DFT results

formula & system & method & remark & result \\
\hline
SiO$_{2}$ (nitrided) on SiC (4H polytype, (11-20) plane) & Si atom (bonded to 1 N at 1.78 Å and 3 C at 1.86 to 1.91 Å; 4.7 Å from the defect's centre; 2.2 Å into the 4H-SiC from the interface) at interstitial H (charge -1; 6.8 Å into the 4H-SiC from the interface) in a stack & HSE06 ΔSCF & atoms' shifts narrowly missed their lab check; one small model of the interface; the frozen core made Si's shifts 12% too large in test molecules & XPS binding-energy shift of Si 2p from the same atom's defect-free value -0.41 eV \\
SiO$_{2}$/Si(001) stack (structure 3) & Si atom (bonded to 1 S at 2.15 Å and 3 Si at 2.30 to 2.36 Å; bonded to the added S; 0.9 Å into the Si from the interface) at a Si dangling bond (backed by three Si, a centre of the Pb family) with added SH (charge 0; 0.3 Å into the amorphous SiO2 from the interface) in a stack & HSE06 ΔSCF & atoms' shifts narrowly missed their lab check; one small model of the interface; the frozen core made Si's shifts 12% too large in test molecules & Si 2p BE shift (zero at the mean line inside defect-free Si) 0.33 eV \\
m-HfO$_{2}$(001) on a-SiO$_{2}$ & Si atom (bonded to 3 O at 1.62 to 1.64 Å and 1 Si at 2.32 Å; 1.4 Å from the defect's centre; 6.7 Å into the amorphous SiO2 from the other interface) at an O vacancy (charge 0; 6.2 Å into the amorphous SiO2 from the interface) in a stack & PBEsol ΔSCF on HSE06 geometries & atoms' shifts narrowly missed their lab check; one small model of the interface; the frozen core made Si's shifts 12% too large in test molecules & XPS binding-energy shift of Si 2p from the same atom's defect-free value -0.70 eV; Si 2p initial-state shift referenced to the same atom without the defect -0.32 eV; Si 2p chemical shift due to final-state effects, relative to the same atom in the defect-free system -0.38 eV \\
Si$_{4}$O$_{5}$N$_{2}$ on (001)-oriented Si & Si atom (bonded to 1 O at 1.63 Å, 2 N at 1.71 to 1.72 Å and 1 Si at 2.42 Å; 1.4 Å from the defect's centre; 1.0 Å into the amorphous Si4O5N2 from the interface) at an N vacancy (charge 0; spin moment 1 μB; 0.4 Å into the amorphous Si4O5N2 from the interface) in a stack & HSE06 ΔSCF & atoms' shifts narrowly missed their lab check; one small model of the interface; the mean of any spin-split line; the frozen core made Si's shifts 12% too large in test molecules & XPS binding-energy shift of Si 2p from the same atom's defect-free value -0.25 eV \\